Calculated properties

orthorhombic osmium diboride, (100) facet, 7.2 Å thick
functional: GGA-PBE
density of states within about 0.2 eV of the Fermi level: 0.316 states/eV per atom

IrNiSi2 [Pmn21], (100) surface, 3.5 Å film
functional: GGA-PBE
density of states within about 0.2 eV of the Fermi level: 0.722 states/eV per atom

S2Se2TaZr [Pm, no. 6]
functional: r2SCAN+D3(BJ)
density of states within about 0.2 eV of the Fermi level: 0.362 states/eV per atom

N4NbTi3 [P4/mmm, no. 123], (110) facet, 6.5 Å thick
functional: GGA-PBE
density of states within about 0.2 eV of the Fermi level: 0.446 states/eV per atom

InS2Ta [P-6m2, no. 187], (11-20) facet, 8.3 Å thick
functional: GGA-PBEsol
remark: doubtful
density of states within about 0.2 eV of the Fermi level: 0.558 states/eV per atom

AlTa [P-6m2, no. 187], (11-20) facet, 8.8 Å thick
functional: r²SCAN
density of states within about 0.2 eV of the Fermi level: 0.607 states/eV per atom

Ge2HfTi [Amm2, no. 38], (010) facet, 3.8 Å thick
functional: LDA
density of states within about 0.2 eV of the Fermi level: 1.264 states/eV per atom

CTaTi, slab cut parallel to the (11-20) plane, thickness: approx. 9 Å
functional: r²SCAN
density of states within about 0.2 eV of the Fermi level: 0.697 states/eV per atom

Cu3Ni2 [R-3m, no. 166], (10-11) facet, 8.6 Å thick
functional: GGA-PBEsol
density of states within about 0.2 eV of the Fermi level: 0.891 states/eV per atom

CuO2Sn [P4mm, no. 99], 2D slab, 3 ML
functional: LDA
remark: doubtful
density of states within about 0.2 eV of the Fermi level: 0.315 states/eV per atom

rutile molybdenum dioxide
functional: GGA-PBE
density of states within about 0.2 eV of the Fermi level: 0.392 states/eV per atom
spin polarisation near the Fermi level: 38.65 %
largest spin moment on one atom: 1.606 μB

Ge2Si4W3 [Fmm2, no. 42], (100) facet, 9.2 Å thick
functional: GGA-PBE
density of states within about 0.2 eV of the Fermi level: 0.561 states/eV per atom